hydroxylated anatase TiO2(001), with 4.7 terminal OH per nm², surface Ti atom (bonded to 6 O; 1.4 Å below the adsorbate-free surface's top heavy atom; one of 2 alike) beside intact adsorbed butanal, coverage 0.78 per nm² by r2SCAN ΔSCF on r2SCAN+rVV10 geometries (remark: the real surface's full reconstruction is left out; its calibration, in a metal, may not carry over; at best metastable, as a reacted form is lower; a bond of the surface opens; less sure for a transition metal in a compound) => Ti 2p3/2 binding energy (referenced to the vacuum level of the adsorbate-free surface, calibrated to one measured line) 463.59 eV